Computed values

r2SCAN predicts that ZrCuNi3Ga in R3m has an enthalpy of formation of -0.36 eV/atom.
LDA gives SiBiSe3 in P-31m, no. 162 an enthalpy of formation of -0.37 eV/atom.
SCAN predicts that TlInS2 in R3m has an enthalpy of formation of -0.66 eV/atom.
GAM predicts that Sc4P3Se in I4/mmm, no. 139 has an enthalpy of formation of -0.99 eV/atom.
r2SCAN gives Nb4Mo3Pt in Pmmm an enthalpy of formation of -0.25 eV/atom.
HSE06 predicts that PtCu in P4/nmm, no. 129 has an enthalpy of formation of -0.14 eV/atom.
PET-MAD-S 1.6 (machine-learned potential) predicts that ordered CdAs0.5P1.5 in C2, no. 5 has an enthalpy of formation of -0.15 eV/atom.
PET-MAD-S 1.6 (machine-learned potential) gives PdMoTa2 in P4/mmm, no. 123 an enthalpy of formation of -0.26 eV/atom.
r2SCAN predicts that InAl4P5 in R3m has an enthalpy of formation of -0.65 eV/atom.
PBEsol predicts that BeBa2As2 in Cmc21, no. 36 has an enthalpy of formation of -0.85 eV/atom.
HSE06 predicts that Li3Zn in Fm-3m (remark: doubtful: it includes the strain energy of another functional's geometry) has an enthalpy of formation of -0.08 eV/atom.
HSE06 gives InCu4Y in F-43m, no. 216 (remark: doubtful: it includes the strain energy of another functional's geometry) an enthalpy of formation of -0.34 eV/atom.
LDA predicts that RhMoTa6 in Cmmm, no. 65 has an enthalpy of formation of -0.19 eV/atom.
r2SCAN+rVV10 predicts that SnPbS2 in Amm2, no. 38 has an enthalpy of formation of -0.64 eV/atom.
r2SCAN-L predicts that Hf4C2SbP in P-6m2, no. 187 has an enthalpy of formation of -1.01 eV/atom.
PBEsol gives CsSiSe3 in P-1, no. 2 an enthalpy of formation of -0.75 eV/atom.